Calculated properties

| Compound | Symmetry | Case | Functional | Remark | Result |
|---|---|---|---|---|---|
| Cu1 In1 Mg1 Ti1 | - | slab model of the (110) surface, slab thickness of about 11 Å | HSEsol | - | theoretical band gap 0.00 eV |
| Mn2NiAl3 | P4/mmm | (110) surface, 3.9 Å film | WC | - | largest on-site spin moment 3.663 μB |
| pyrite-type PbO2 | Pa-3 | (110) surface, 7.6 Å film | DFT-LDA | - | E_vac − E_VBM 7.29 eV |
| fluorite-type PtAl2 | Fm-3m | Bi substituting for Pt, 1 in 16 | DFT-LDA | - | DOS within ~0.4 eV of EF 0.363 states/eV per atom |
| In8 Sr1 | #139 | - | BEEF-vdW | - | DOS within ~0.2 eV of EF 0.443 states/eV per atom |
| ordered Mg0.125Zn0.875O | #160 | tin-for-zinc substitution (site 4 of 7), 1 out of 21 | DFT (PBEsol) | - | theoretical occupied-unoccupied gap 0.000 eV |
| Br6 Cs2 Mn1 Sr1 | #164 | (10-10) facet, film thickness 6.7 Å | HSE06 hybrid DFT | - | electron affinity (EA) 1.45 eV |
| Hf1 Mn1 Zn5 Zr5 | #44 | - | HSE06 hybrid DFT | - | theoretical band gap 0.00 eV |
| Co6 Nb2 Ta5 | #166 | (10-11) facet, film thickness 12.6 Å | r2SCAN+rVV10 | doubtful: it includes the strain energy of another functional's geometry | surface energy γ 3.49 J/m^2 |
| Cu2 O5 Sc2 Se2 Sr3 | #139 | bismuth-for-selenium substitution, 1 out of 4 | DFT (PBEsol) | - | ΔE_sub 2.36 eV |
| Cl4 Li1 Tl1 | #12 | - | rVV10 | - | mean atomic volume 24.2 A^3/atom |
| Si5C7 | Pm | neutral C vacancy (site 5 of 7), 24-atom cell, Si-rich | r2SCAN+D4 | - | formation energy 1.94 eV |
| Ir1 O12 Y6 | #148 | neutral oxygen self-interstitial, 38 atoms per supercell | r2SCAN+rVV10 | - | theoretical largest energy gap near the Fermi level 2.562 eV; theoretical occupied-unoccupied gap 0.788 eV |
| Se2 V1 | #64 | isolated sheet, number of layers: 1 | DFT-LDA | - | electron affinity (EA) 5.57 eV |
| Ge2 Nb5 Sb1 | #69 | arsenic-for-antimony substitution, 1 out of 4 | HSE06 hybrid DFT | - | ΔE_sub -0.78 eV |
| Fe1 Ru1 Sn1 Zr1 | #216 | neutral vacant tin site, 32 atoms per supercell | DFT (PBEsol) | - | DOS within ~0.4 eV of EF 0.986 states/eV per atom; spin polarization near the Fermi level -23.10 %; net spin magnetization integrated over the cell 2.097 μB; largest on-site spin moment 0.667 μB |